Computed values

Q: What does PBE+D3(BJ) give for HfVSe$_{4}$ [P2/m] (at 4 GPa)?
A: The density of states within about 0.2 eV of the Fermi level is 0.451 states/eV per atom, the spin polarisation near the Fermi level is 53.99 % and the largest spin moment on one atom is 1.118 μB.

Q: What does LDA give for KSrFe$_{4}$As$_{4}$ [C2/m] (+1% uniaxial strain along [001], other dimensions held)?
A: The density of states within about 0.2 eV of the Fermi level is 0.788 states/eV per atom.

Task: estimate the WC result for Cu2Ag5In3 [Pm].
Answer: density of states within about 0.2 eV of the Fermi level 0.311 states/eV per atom

Task: estimate the PBE result for Ir$_{4}$GeSi$_{3}$ [R3] (remark: doubtful).
Answer: density of states within about 0.2 eV of the Fermi level 0.106 states/eV per atom

Task: estimate the PW91 result for TiWO$_{5}$ [Amm2].
Answer: density of states within about 0.2 eV of the Fermi level 0.090 states/eV per atom

Task: estimate the LDA result for CaAlMn2Bi4 [Pmm2] (on the lattice of CaMgMn2Bi4) (remark: doubtful).
Answer: density of states within about 0.2 eV of the Fermi level 0.721 states/eV per atom

Task: estimate the r²SCAN+D3(BJ) result for HfPtSe$_{2}$Te$_{2}$ [P2/m].
Answer: density of states within about 0.2 eV of the Fermi level 0.143 states/eV per atom

Task: estimate the PBEsol result for Au [Im-3m].
Answer: density of states within about 0.2 eV of the Fermi level 0.295 states/eV per atom and mean Fermi velocity 13.63 10⁵ m/s

Task: estimate the PBE result for RuCoSn$_{2}$ [P2$_{1}$] (-0.5% biaxial strain in the (010) plane) (remark: doubtful).
Answer: density of states within about 0.2 eV of the Fermi level 0.518 states/eV per atom and spin polarisation near the Fermi level -49.16 %

Q: What does r2SCAN give for Bi2RuAlO6 [Fm-3m]?
A: The density of states within about 0.2 eV of the Fermi level is 0.319 states/eV per atom and the spin polarisation near the Fermi level is -87.32 %.

Q: What does PBEsol give for triniobium germanide [Pm$\bar{3}$m]?
A: The density of states within about 0.2 eV of the Fermi level is 0.894 states/eV per atom.

Task: estimate the PBE+D2 result for Ga$_{2}$NAs [R3m].
Answer: density of states within about 0.2 eV of the Fermi level 0.136 states/eV per atom

Q: What does LDA give for Ta$_{3}$Nb$_{3}$Sn$_{2}$ [Pmm2] (-2% uniaxial strain along [100])?
A: The density of states within about 0.2 eV of the Fermi level is 1.084 states/eV per atom.

Q: What does LDA give for ScBN$_{2}$ [P$\bar{6}$m2] (on the lattice of AlBN2)?
A: The density of states within about 0.2 eV of the Fermi level is 0.411 states/eV per atom and the mean Fermi velocity is 2.667 10⁵ m/s.

Q: What does PBEsol give for AsGa2AlN4 [P-42m]?
A: The density of states within about 0.2 eV of the Fermi level is 0.164 states/eV per atom.

Q: What does PBEsol give for BePbCTe [I2$_{1}$2$_{1}$2$_{1}$]?
A: The density of states within about 0.2 eV of the Fermi level is 0.481 states/eV per atom.

Task: estimate the PBEsol result for PdNiB [Pmn2$_{1}$].
Answer: density of states within about 0.2 eV of the Fermi level 0.326 states/eV per atom

Q: What does WC give for CuInSn [I4mm] (remark: doubtful)?
A: The density of states within about 0.2 eV of the Fermi level is 0.498 states/eV per atom and the mean Fermi velocity is 9.261 10⁵ m/s.

Task: estimate the PBEsol result for Ir$_{2}$Cu$_{3}$Al$_{3}$ [P$\bar{6}$m2].
Answer: density of states within about 0.2 eV of the Fermi level 0.404 states/eV per atom

Q: What does PBE give for osbornite (titanium(III) nitride) (-0.8% uniaxial strain along [111])?
A: The density of states within about 0.2 eV of the Fermi level is 0.424 states/eV per atom, the mean Fermi velocity is 7.001 10⁵ m/s, the energy relative to the unstrained cell is 0.787 meV/atom and the uniaxial stress, positive in tension is -3.270 GPa.

Task: estimate the WC result for PtHgIn [P3m1].
Answer: density of states within about 0.2 eV of the Fermi level 0.389 states/eV per atom

Q: What does PBEsol give for Sb2Ga2PAs3 [R3m]?
A: The density of states within about 0.2 eV of the Fermi level is 0.317 states/eV per atom.

Task: estimate the LDA result for PtVGeSi [Pm] (+3% biaxial strain in the (001) plane, other dimensions held).
Answer: density of states within about 0.2 eV of the Fermi level 0.683 states/eV per atom

Q: What does LAK give for Hf$_{2}$Zr$_{2}$C$_{3}$N [R$\bar{3}$m] (-3.6% biaxial strain in the (0001) plane, other dimensions held)?
A: The density of states within about 0.2 eV of the Fermi level is 0.144 states/eV per atom.